First-principles data

crystal; space group; case; theory; remark; electron affinity [eV]
VAlO3; P21/m; (010) surface, 12.2 Å film; DFT (r2SCAN); not the ground state; 3.57
CsSnS3; -; (110)-oriented film, ~7 Å thick, outermost S replaced by Te; TM; -; 3.14
MgZn2WN4 (100) surface; I-42m; film 11.7 angstroms in thickness; hybrid DFT (HSE06); -; 5.18
WMoSe2Te2; Cm; free-standing 2D crystal, 3L; r2SCAN-L; doubtful; 3.80